{"formula": "Zn3PAt3", "sg": "#6", "xc": "r2SCAN", "r2SCAN gap without the coupling [eV]": 1.71}
{"formula": "W2MoTe6", "sg": "#187", "xc": "r2SCAN", "r2SCAN gap without the coupling [eV]": 0.98}
{"formula": "C11H7NO6", "sg": "P-1", "xc": "r2SCAN", "r2SCAN gap without the coupling [eV]": 2.18}
{"formula": "Li3Tl3PdO8", "sg": "#166", "xc": "r2SCAN", "r2SCAN gap without the coupling [eV]": 1.40}
{"formula": "GeTe2O6", "sg": "#15", "xc": "r2SCAN", "r2SCAN gap without the coupling [eV]": 3.87}
{"formula": "Rb2PoSe4", "sg": "#12", "xc": "r2SCAN", "r2SCAN gap without the coupling [eV]": 1.11}
{"formula": "Ca5Sb2Te2", "sg": "#64", "xc": "r2SCAN", "r2SCAN gap without the coupling [eV]": 1.05}
{"formula": "B4H10", "sg": "#14", "xc": "r2SCAN", "r2SCAN gap without the coupling [eV]": 6.41}